| compound | case | functional | remark | ¹¹⁵In quadrupole coupling C_Q (eQV_zz/h) [MHz] |
|---|---|---|---|---|
| amorphous InGaZnO4 (cooled at 270 K/ps) | In atom (bonded to 6 O; 3.59 Å from the defect) at interstitial H (charge -1; as H on metal; nearest metals Zn at 1.6 Å, In at 1.8 Å, Ga at 2.5 Å, Zn at 3.0 Å and In at 3.2 Å) | HSE06 on r2SCAN geometries | such values missed their lab check, which had only other elements; a learned potential made the glass; usually not the lowest form at this charge | -264 |